Simulation summary

amorphous porous organosilicate (SiCOH) with a 2:3 molar ratio of methyl groups to silicon (Si27C18O45H54 structural model), reaction Si-O + CH3OH → Si-OCH3 + H-O of one molecule with one Si-O bond, at one 1.63 Å bond picked for a low product, with the attacked Si bonded to 3 O and 1 C, and the leaving O to 2 Si at an angle of 138° to the bond, with the molecule beside it, before it reacts | r2SCAN+rVV10 (remark: the glass is a bond-switching model) | distance from the attacked Si to the leaving O 1.64 Å | distance from the attacked Si to the molecule's O 5.33 Å | distance from the molecule's O to the transferred H 0.97 Å | distance from the leaving O to the transferred H 4.97 Å
amorphous Hf2Si2O5N2, reaction Si-O + NH3 → Si-NH2 + H-O of one molecule with one Si-O bond, at one 1.6 Å bond picked as typical, with the attacked Si bonded to 2 O and 2 N, and the leaving O to 1 Si and 2 Hf at angles of 94° and 154° to the bond, with the molecule beside it, before it reacts | r2SCAN+rVV10 (remark: a learned potential made the glass; other bonds change too) | distance from the attacked Si to the leaving O 1.60 Å | distance from the attacked Si to the molecule's N 5.59 Å | distance from the molecule's N to the transferred H 1.02 Å | distance from the leaving O to the transferred H 5.98 Å
amorphous La2Si2O7, reaction Si-O + NH3 → Si-NH2 + H-O of one molecule with one Si-O bond, at one 1.71 Å bond picked as typical, with the attacked Si bonded to 4 O, and the leaving O to 2 Si and 1 La at angles of 88° and 127° to the bond, with the molecule beside it, before it reacts | r2SCAN+rVV10 (remark: a learned potential made the glass; other bonds change too) | distance from the attacked Si to the leaving O 1.70 Å | distance from the attacked Si to the molecule's N 3.43 Å | distance from the molecule's N to the transferred H 1.02 Å | distance from the leaving O to the transferred H 2.28 Å
normal-density SiO2 continuous random network generated by bond switching, reaction Si-O + H2 → Si-H + H-O of one molecule with one Si-O bond, at one 1.61 Å bond picked as typical, with the attacked Si bonded to 4 O, and the leaving O to 2 Si at an angle of 146° to the bond, with the molecule beside it, before it reacts | r2SCAN+rVV10 (remark: the glass is a bond-switching model) | distance from the attacked Si to the leaving O 1.60 Å | distance from the attacked Si to the molecule's attacking H 3.40 Å | distance from the molecule's attacking H to the transferred H 0.74 Å | distance from the leaving O to the transferred H 2.31 Å
amorphous ZrSiO4, reaction Si-O + NH3 → Si-NH2 + H-O of one molecule with one Si-O bond, at one 1.64 Å bond picked as typical, with the attacked Si bonded to 4 O, and the leaving O to 1 Si and 2 Zr at angles of 113° and 132° to the bond, in the product | r2SCAN+rVV10 (remark: a learned potential made the glass; other bonds change too) | distance from the attacked Si to the leaving O 2.50 Å | distance from the attacked Si to the molecule's N 1.89 Å | distance from the molecule's N to the transferred H 3.79 Å | distance from the leaving O to the transferred H 0.97 Å
SiO2 glass with six Si atoms per OH group (represented by Si36O75H6), reaction Si-O + HBr → Si-Br + H-O of one molecule with one Si-O bond, at one 1.63 Å bond picked for a low transition state, with the attacked Si bonded to 4 O, and the leaving O to 2 Si at an angle of 136° to the bond, at the transition state | r2SCAN+rVV10 (remark: the glass is a bond-switching model) | distance from the attacked Si to the leaving O 1.78 Å | distance from the attacked Si to the molecule's Br 2.82 Å | distance from the molecule's Br to the transferred H 1.81 Å | distance from the leaving O to the transferred H 1.09 Å
phosphosilicate glass with one P to eight Si (modelled as Si32P4O74), reaction Si-O + CH3OH → Si-OCH3 + H-O of one molecule with one Si-O bond, at one 1.61 Å bond picked as typical, with the attacked Si bonded to 4 O, and the leaving O to 2 Si at an angle of 162° to the bond, in the product | r2SCAN+rVV10 (remark: the glass is a bond-switching model) | distance from the attacked Si to the leaving O 3.18 Å | distance from the attacked Si to the molecule's O 1.62 Å | distance from the molecule's O to the transferred H 2.91 Å | distance from the leaving O to the transferred H 0.97 Å
amorphous silicon oxycarbide with 9% C and no H (modelled as Si42C10O64), reaction Si-O + HBr → Si-Br + H-O of one molecule with one Si-O bond, at one 1.67 Å bond picked as typical, with the attacked Si bonded to 3 O and 1 C, and the leaving O to 2 Si at an angle of 131° to the bond, with the molecule beside it, before it reacts | r2SCAN+rVV10 (remark: the glass is a bond-switching model) | distance from the attacked Si to the leaving O 1.67 Å | distance from the attacked Si to the molecule's Br 5.81 Å | distance from the molecule's Br to the transferred H 1.47 Å | distance from the leaving O to the transferred H 5.58 Å
amorphous Si30B8O72 (borosilicate glass, 4 B : 15 Si), reaction Si-O + NH3 → Si-NH2 + H-O of one molecule with one Si-O bond, at one 1.61 Å bond picked as typical, with the attacked Si bonded to 4 O, and the leaving O to 2 Si at an angle of 148° to the bond, in the product | r2SCAN+rVV10 (remark: the glass is a bond-switching model) | distance from the attacked Si to the leaving O 3.02 Å | distance from the attacked Si to the molecule's N 1.73 Å | distance from the molecule's N to the transferred H 1.63 Å | distance from the leaving O to the transferred H 1.01 Å